We ran HSE06-D3(BJ)//r2SCAN+rVV10 on the etch step (*Ge)2(*GeH)GeBr + HF(g) → (*Ge)2GeBrF + *GeH2 (HF breaking the Ge-Ge dimer bond) on Ge(100)-(2×1), with one H on each dimer atom (1.28 nm² cell) (remark: r2SCAN+rVV10 missed its lab check on barriers) and found that its forward barrier from the adsorbed state is 1.66 eV, its transition-state energy relative to the separated reactants is 1.35 eV and its back-reaction barrier is 1.59 eV.
We ran RPBE//r2SCAN+rVV10 on the etch step (*O)SiF3 + HF(g) + NH3(g) → *OH + NH3(g) + SiF4(g) (HF breaking the last Si-O back bond, with NH3 as the proton's relay; once the site has reacted with 1 HF) on amorphous SiO<sub>2</sub> (4.1 OH/nm²) (initial Si site coordination: 3 F at 1.56/1.57/1.57 Å + 1 O at 1.59 Å, A<sub>cell</sub> = 1.45 nm²) (remark: r2SCAN+rVV10 missed its lab check on barriers; a barrierless path may exist; a higher saddle may lie on the way; one patch of a glass that a learned potential made; one site of one small amorphous model; the saddle covers only a later part of the step; the surface is metastable, as it has a lower form) and found that its activation energy E<sub>a</sub>, referenced to the adsorbed state is 0.64 eV and its transition-state energy relative to the separated reactants is -0.41 eV.
When the etch step (*Si)GeBr3 + Br(g) → *Si• + GeBr4(g) (Br• breaking the last Ge-Si back bond, from the Ge side) on Si(111), with one H on each top Si atom (1.15 nm² cell) is calculated with r2SCAN+rVV10 (remark: this method missed its lab check on barriers; a barrierless path may exist; semilocal DFT tends to lower or remove radicals' barriers), the activation energy E<sub>a</sub>, referenced to the adsorbed state is 0.48 eV, the reverse barrier height referenced to the adsorbed products is 0.96 eV and the largest cumulative energy rise from any state to a later one on the reaction and desorption pathway is 0.48 eV.
We ran rev-vdW-DF2//r2SCAN+rVV10 on the etch step (*N)2(*NH)Si(OCH3) + HF(g) + H2O(g) → (*N)2SiF(OCH3)···*NH2 + H2O(g) (HF adding across the Si-N back bond (to *NH), with H2O as the proton's relay) on β-Si<sub>3</sub>N<sub>4</sub>(0001) surface with 6.0 NH<sub>2</sub> groups and 6.0 NH groups per nm² (lateral cell size: 1.50 nm²) (remark: r2SCAN+rVV10 missed its lab check on barriers) and found that its forward barrier from the adsorbed state is 1.20 eV and its max(E<sub>later</sub> − E<sub>earlier</sub>) over all pairs of states on the reaction pathway, desorption included is 1.59 eV.